Computed values

PET-OMat-S (machine-learned potential) predicts that In5PAs2Sb2 [No. 8] (-1.2% biaxial strain in the (010) plane) has an energy difference ΔE with respect to the unstrained lattice of 2.579 meV per atom and an average in-plane stress (σ_xx + σ_yy)/2 (tensile > 0) of -1.101 GPa. DFT (LDA) gives Mo2SeS3 [No. 156] (+0.8% biaxial strain in the (0001) plane) a hole effective mass m_h* harmonically averaged over directions of 0.772 m0.